Computed values

compound, case, theory, remark, result
uncovered (110) face of tungsten, "C atom (in C5H7CuO2; bonded to H and 2 C, and to 2 W of the surface) of the adsorbed product of the step Cu(acac)2 → Cu(acac)* + acac*, at a coverage of 0.88/nm²", PBEsol ΔSCF on r2SCAN+rVV10 geometries, "its lab check passed, but had no case like this; the product may have lower forms", "C 1s core-level binding energy (CLBE, Fermi-level reference, aligned to one measured peak) 284.58 eV"
MoCl5 adsorbed on the clean m-HfO2(001) surface, "non-dissociative adsorption, θ = 0.95 nm⁻²", HSE06-D3//r2SCAN+rVV10, "not checked against measurements; the surface is metastable, as it has a lower form", Ead (negative values indicate attraction to the surface) -3.98 eV
free-standing (010) slab of polar orthorhombic (Pca21) HfO2 with 6 cation layers, "polar axis c, 2×1 cell, bare, doped with 1 La for Hf and 1 interstitial H per 53 Å² cell, dopants in the second cation layer at the face with the higher vacuum level before doping", r2SCAN on r2SCAN+rVV10 geometries, not checked against measurements, "solution energy E_sol referenced to h-La2O3, H2O and m-HfO2 -0.887 eV per La; change with doping in E_vac(high) − E_vac(low), with high and low denoting the faces as ranked before doping -0.02 eV"
LaF3(0001), "ligand transfer F* + Al(C2H5)3 → C2H5* + AlF(C2H5)2, which hands C2H5 to a top La atom (originally bonded to 9 F), 1.33 nm² cell", r2SCAN+rVV10, -, "ZPVE correction to the activation barrier from the adsorbed state -0.03 eV; ΔZPE of the transition state relative to the separated reactants 0.02 eV; zero-point energy correction to the pre-reaction adsorption energy 0.05 eV; reaction ZPE change, ΔZPE_rxn (separated products minus separated reactants) 0.00 eV"